[PET-MAD, on structures that it relaxed and DFT didn't] MgCu₂ (space group P6₃/mmc, hexagonal), (101̄0) surface (remark: on (10−10), with the saddle 0.50 eV below the gas): MLIP activation barrier E_a for H₂O dissociation from the gas phase at MLIP-optimized geometries = 0.00 eV